DFT results

manganese monosulfide (space group R-3m, No. 166), Bᵢ⁰ defect, 28-atom cell, Mn-rich | PBEsol | formation enthalpy: 2.2 eV